Computed values

Q: What does DLPNO-CCSD(T)/CBS//B3LYP-D4 plus ωB97M-V/SMD solvation give for the oxidative attack of H2O2 on the Si–Si bond of Si(SiH3)2(OH)–SiH3 (a cluster representing silicon) in water (1 further explicit water, etchant at 1 mol/L, multistep oxidation) (remark: this method missed its lab check)?
A: The activation free energy at 25 °C (largest rise from the reactants or any earlier minimum) is 127.2 kJ mol⁻¹ and the log10 of the per-bond transition state theory rate in s⁻¹ at 25 °C in 1 M etchant is -9.5.

Task: estimate the PBE0-D3(BJ)/SMD//B3LYP-D4 result for HF-induced Si–Si bond scission in the silicon model cluster Si(OH)2F–SiH3 in the aqueous phase (plus 3 explicit H2O, etchant conc. 1 M, proceeding associatively on a path other than the lowest found) (remark: this method missed its lab check).
Answer: activation free energy at 25 °C (largest rise from the reactants or any earlier minimum) 87.4 kJ mol⁻¹

Q: What does ωB97M-V/C-PCM//B3LYP-D4 give for aqueous Si–O bond cleavage by H2O, assisted by H3PO4, in the low-k organosilicate model cluster Si(CH3)2(OH)-OSi(OH)3 (explicit solvation by 3 further H2O, 1 mol dm⁻³ etchant, direct mechanism involving no adduct, as an alternative to the lowest route found) (remark: this method missed its lab check)?
A: The activation free energy at 25 °C (largest rise from the reactants or any earlier minimum) is 110.9 kJ mol⁻¹.

Q: What does ωB97M-V/C-PCM//B3LYP-D4 give for the aqueous cleavage of the Si-C bond of Si(OH)3-CH2OH (a cluster model of a low-k film, as made or after a plasma) by acid hydrolysis with H3O⁺ (plus 3 explicit H2O, etchant conc. 1 M, proceeding associatively on a path other than the lowest found) (remark: this method missed its lab check; probably too high, as the hydronium must stay beside the bond)?
A: The activation free energy at 25 °C (largest rise from the reactants or any earlier minimum) is 194.0 kJ mol⁻¹.

Task: estimate the PBE0-D3(BJ)/SMD//B3LYP-D4 result for the aqueous cleavage of the Ge-O bond of Ge(OH)3-OGeH3 (a cluster model of GeO2) by HF with H3O⁺ (3 further explicit waters, etchant at 1 mol/L, its parts already together, associative path) (remark: this method missed its lab check).
Answer: activation free energy at 25 °C (largest rise from the reactants or any earlier minimum) 38.8 kJ mol⁻¹ and common logarithm of the transition-state theory (TST) rate per bond per second with 1 molar pre-associated etchant at 25 °C 6.0

Q: What does r2SCAN-D4/SMD//B3LYP-D4 give for the aqueous cleavage of the B-O bond of [B(OH)F2-OSiH3]⁻ (a cluster model of borosilicate glass) by acid hydrolysis with H3O⁺ (explicit solvation by 3 further H2O, 1 mol dm⁻³ etchant, direct mechanism involving no adduct, as an alternative to the lowest route found) (remark: this method missed its lab check)?
A: The activation free energy at 25 °C (largest rise from the reactants or any earlier minimum) is 66.8 kJ mol⁻¹.

Task: estimate the r2SCAN-D4/SMD//B3LYP-D4 result for the aqueous cleavage of the Ga-P bond of Ga(OH)2(H2O)-PH2 (a cluster model of GaP) by acid hydrolysis with H3O⁺ (3 further explicit waters, etchant at 1 mol/L, hydrolysis) (remark: this method missed its lab check; the metal has fewer neighbors than in many solids, so may react far more easily than its film; the metal may hold too few waters; ωB97M-V's barriers on metals are below measured ones).
Answer: activation free energy at 25 °C (largest rise from the reactants or any earlier minimum) 51.8 kJ mol⁻¹ and log10 of the per-bond transition state theory rate in s⁻¹ at 25 °C in 1 M etchant 3.7

Q: What does ωB97M-V/C-PCM//B3LYP-D4 give for Si-Ge bond oxidation in SiGe (modeled as a SiH(GeH3)F-GeH3 cluster) by peracetic acid (PAA) in aqueous solution (3 extra explicit H2O, [etchant] = 1 M, multistep oxidation pathway) (remark: this method missed its lab check; ωB97M-V's barriers for Ge and SiGe are far above those from measured etch rates)?
A: The activation free energy at 25 °C (largest rise from the reactants or any earlier minimum) is 89.4 kJ mol⁻¹ and the log10 of the per-bond transition state theory rate in s⁻¹ at 25 °C in 1 M etchant is -2.9.

Task: estimate the ωB97M-V/SMD//B3LYP-D4 result for the aqueous cleavage of the B-O bond of B(OH)2-OSi(OH)3 (a cluster model of borosilicate glass) by HF2⁻ (3 further explicit waters, etchant at 1 mol/L, associative path) (remark: this method missed its lab check; a lower path may exist).
Answer: activation free energy at 25 °C (largest rise from the reactants or any earlier minimum) 34.0 kJ mol⁻¹, log10 of the per-bond transition state theory rate in s⁻¹ at 25 °C in 1 M etchant 6.8 and dilute-limit log k at 25 °C (k = second-order Eyring rate constant per bond in M⁻¹ s⁻¹) 6.8

Q: What does ωB97M-V/SMD//B3LYP-D4 give for aqueous-phase acidic hydrolysis of the silicon–nitrogen bond by H3O⁺ in silicon nitride modeled as the Si(NH2)(OH)2-N(SiH3)2 cluster (microsolvated by 3 extra waters, 1 mol/L etchant, associative route) (remark: this method missed its lab check; ωB97M-V's Si-N barriers are far below those from measured etch rates)?
A: The activation free energy at 25 °C (largest rise from the reactants or any earlier minimum) is 36.1 kJ mol⁻¹, the log10 of the per-bond transition state theory rate in s⁻¹ at 25 °C in 1 M etchant is 6.5 and the dilute-limit log k at 25 °C (k = second-order Eyring rate constant per bond in M⁻¹ s⁻¹) is 7.5.

Q: What does LC-ωPBE-D3(BJ)/SMD//B3LYP-D4 give for the aqueous cleavage of the Si-C bond of Si(OH)3-CH2OH (a cluster model of a low-k film, as made or after a plasma) by HF (plus 3 explicit H2O, etchant conc. 1 M, proceeding associatively on a path other than the lowest found) (remark: this method missed its lab check)?
A: The activation free energy at 25 °C (largest rise from the reactants or any earlier minimum) is 169.3 kJ mol⁻¹.

Task: estimate the ωB97M-V/SMD//B3LYP-D4 result for the reaction SiH2(OH)-SiH2SiH3 + HF2⁻ (Si-Si cleavage, aqueous, Si cluster model) (microsolvated by 3 extra waters, 1 mol/L etchant, associative route) (remark: this method missed its lab check).
Answer: activation free energy at 25 °C (largest rise from the reactants or any earlier minimum) 53.1 kJ mol⁻¹, log10 of the per-bond transition state theory rate in s⁻¹ at 25 °C in 1 M etchant 3.5 and dilute-limit log k at 25 °C (k = second-order Eyring rate constant per bond in M⁻¹ s⁻¹) 3.5

Task: estimate the ωB97M-V/C-PCM//B3LYP-D4 result for the aqueous AlF2(H2O)-OAl(OH)2(H2O) + H3PO4 reaction (Al–O cleavage, Al2O3 cluster model) (plus 3 explicit H2O, etchant conc. 1 M, route beginning with attachment of the incoming group to the metal) (remark: this method missed its lab check; the metal has fewer neighbors than in many solids, so may react far more easily than its film; the metal may hold too few waters; ωB97M-V's barriers on metals are below measured ones; forms with a further bridge, which can be much lower, were left out).
Answer: activation free energy at 25 °C (largest rise from the reactants or any earlier minimum) 31.6 kJ mol⁻¹ and log10 of the per-bond transition state theory rate in s⁻¹ at 25 °C in 1 M etchant 7.2

Task: estimate the ωB97M-V/C-PCM//B3LYP-D4 result for the aqueous cleavage of the Si-F bond of Si(OH)F2-F by water (helped by HF) (3 further explicit waters, etchant at 1 mol/L, associative path) (remark: this method missed its lab check).
Answer: Gibbs free energy of activation ΔG‡ at 25 °C for the greatest climb from the reactants or any previously reached minimum (whether or not on the path) 69.4 kJ mol⁻¹ and log10 of the per-bond transition state theory rate in s⁻¹ at 25 °C in 1 M etchant 0.6

Q: What does ωB97M-V/SMD//B3LYP-D4 give for the aqueous scission of the gallium–oxygen bond in Ga(OH)F(H2O)-OGa(OH)2(H2O) (a molecular model for Ga2O3) by HF in the presence of H3O⁺ (via initial addition of the incoming ligand to the metal, 1 M etchant as a preformed complex, 3 added explicit waters) (remark: this method missed its lab check; the metal has fewer neighbors than in many solids, so may react far more easily than its film; the metal may hold too few waters; ωB97M-V's barriers on metals are below measured ones; forms with a further bridge, which can be much lower, were left out)?
A: The activation free energy at 25 °C (largest rise from the reactants or any earlier minimum) is 47.1 kJ mol⁻¹ and the common logarithm of the transition-state theory (TST) rate per bond per second with 1 molar pre-associated etchant at 25 °C is 4.5.

Q: What does LC-ωPBE-D3(BJ)/SMD//B3LYP-D4 give for the H3PO4-facilitated splitting of the Si–N linkage of Si(NHSiH3)3-NH2 (a molecular model of silicon nitride) by water in aqueous media (microsolvated by 3 extra waters, 1 mol/L etchant, associative route) (remark: this method missed its lab check; ωB97M-V's Si-N barriers are far below those from measured etch rates)?
A: The activation free energy at 25 °C (largest rise from the reactants or any earlier minimum) is 59.7 kJ mol⁻¹ and the log10 of the per-bond transition state theory rate in s⁻¹ at 25 °C in 1 M etchant is 2.3.

Task: estimate the r2SCAN-D4/SMD//B3LYP-D4 result for the aqueous scission of the silicon–oxygen bond in Si(OSiH3)3-OH (a molecular model for SiO2) by HF in the presence of H3O⁺ (3 additional explicit water molecules, 1 M preassociated etchant, associative pathway) (remark: this method missed its lab check).
Answer: activation free energy at 25 °C (largest rise from the reactants or any earlier minimum) 67.5 kJ mol⁻¹ and common logarithm of the transition-state theory (TST) rate per bond per second with 1 molar pre-associated etchant at 25 °C 1.0

Task: estimate the r2SCAN-D4/SMD//B3LYP-D4 result for acidic Si–C hydrolysis (cluster: Si(OH)3-CH3, model for: low-k SiCOH, etchant: aq. H3O⁺) (explicit solvation by 3 extra waters, 1 molar etchant, dissociative channel) (remark: this method missed its lab check; probably too high, as the hydronium must stay beside the bond).
Answer: activation free energy at 25 °C (largest rise from the reactants or any earlier minimum) 159.2 kJ mol⁻¹ and log10 of the per-bond transition state theory rate in s⁻¹ at 25 °C in 1 M etchant -15.1

Q: What does PBE0-D3(BJ)/SMD//B3LYP-D4 give for aqueous-phase Si–C bond cleavage by H2O in SiF3-CH2CH2SiH3 (SiC or SiCO cluster model) (neat H₂O, 3 added explicit H₂O, associative route other than the lowest-lying one located) (remark: this method missed its lab check)?
A: The activation free energy at 25 °C (largest rise from the reactants or any earlier minimum) is 143.9 kJ mol⁻¹.

Q: What does PBE0-D3(BJ)/SMD//B3LYP-D4 give for the NH3-assisted Si-O hydrolysis step in aqueous etching of SiO2 (modeled by the Si(OSiH3)F2-OSiH3 cluster) (plus 3 explicit H2O, etchant conc. 1 M, proceeding associatively on a path other than the lowest found) (remark: this method missed its lab check)?
A: The activation free energy at 25 °C (largest rise from the reactants or any earlier minimum) is 56.2 kJ mol⁻¹.

Q: What does ωB97M-V/C-PCM//B3LYP-D4 give for cleavage of the Si–C bond in Si(OSiH3)2(OH)-CH3, a molecular model of low-k organosilicate glass, by the F⁻ ion in water (microsolvated by 3 extra waters, 1 mol/L etchant, associative route) (remark: this method missed its lab check)?
A: The activation free energy at 25 °C (largest rise from the reactants or any earlier minimum) is 164.2 kJ mol⁻¹ and the log10 of the per-bond transition state theory rate in s⁻¹ at 25 °C in 1 M etchant is -16.0.

Q: What does LC-ωPBE-D3(BJ)/SMD//B3LYP-D4 give for the cleavage of the Si–Br bond in SiH3-Br by aqueous HF (microsolvated by 3 extra waters, 1 mol/L etchant, associative route) (remark: this method missed its lab check)?
A: The activation free energy at 25 °C (largest rise from the reactants or any earlier minimum) is 27.0 kJ mol⁻¹ and the log10 of the per-bond transition state theory rate in s⁻¹ at 25 °C in 1 M etchant is 8.1.

Q: What does ωB97M-V/SMD//B3LYP-D4 give for the aqueous reaction Si(NH2)(OH)2-N(SiH3)2 + F⁻ (Si–N cleavage, SiN_x cluster model) (microsolvated by 3 extra waters, 1 mol/L etchant, associative route) (remark: this method missed its lab check; ωB97M-V's Si-N barriers are far below those from measured etch rates)?
A: The activation free energy at 25 °C (largest rise from the reactants or any earlier minimum) is 80.2 kJ mol⁻¹, the log10 of the per-bond transition state theory rate in s⁻¹ at 25 °C in 1 M etchant is -1.3 and the dilute-limit log k at 25 °C (k = second-order Eyring rate constant per bond in M⁻¹ s⁻¹) is -1.3.

Task: estimate the ωB97M-V/SMD//B3LYP-D4 result for the aqueous GaCl2(H2O)-SbH2 + HBr reaction (Ga–Sb cleavage, GaSb cluster model) (3 additional explicit water molecules, 1 M preassociated etchant, direct pathway without an adduct, not the lowest pathway found) (remark: this method missed its lab check; a structure keeps a stray imaginary mode; the vibrations don't confirm a saddle; the metal has fewer neighbors than in many solids, so may react far more easily than its film; the metal may hold too few waters; ωB97M-V's barriers on metals are below measured ones).
Answer: activation free energy at 25 °C (largest rise from the reactants or any earlier minimum) 78.0 kJ mol⁻¹